monoclinic KYbAsS4 (space group P2_1/m) by r2SCAN+rVV10 => mean Bader charge (K) 0.85 e, mean Bader charge (Yb) 1.65 e, mean Bader charge (As) 1.12 e, mean Bader charge (S) -0.90 e
monoclinic La6Ag3Ga (space group P2_1/m) by r2SCAN meta-GGA => resistivity times mean free path along worst axis 51.8 ×10⁻¹⁶ Ω m²
rhombohedral Y4N3 (space group R-3m) by r2SCAN+rVV10 => bulk modulus 117 GPa
tetragonal Sn3SbTe4 (space group I4/mmm) by r2SCAN+rVV10 => shear modulus 15.4 GPa, Young's modulus 41.8 GPa, Poisson ratio 0.35, density 6.52 g/cm³, hydrostatic bulk modulus 47.8 GPa, universal anisotropy index 10
cubic Ra2InSbO6 (space group Fm-3m) by r2SCAN+SOC => valence split off energy 0.018 eV, valence spin splitting 0.00 meV, valence spin splitting coefficient α 0.00 eV Å, conduction spin splitting 0.00 meV, conduction spin splitting coefficient α 0.00 eV Å
orthorhombic Cs4P2Se6·4H2O (space group Pnnm) by r2SCAN meta-GGA => mean electron effective mass 0.67 m_e
rhombohedral Rb4Ce3TbS8 (space group R-3m) by r2SCAN+rVV10 => mean Bader basin volume (Rb) 28.0 Å³, mean Bader basin volume (Ce) 20.7 Å³, mean Bader basin volume (Tb) 16.7 Å³, mean Bader basin volume (S) 34.2 Å³
tetragonal Y4Pt3Ga16 (space group P4/mmm) by r2SCAN meta-GGA => mean Bader charge (Y) 1.57 e, mean Bader charge (Pt) -1.38 e, mean Bader charge (Ga) -0.13 e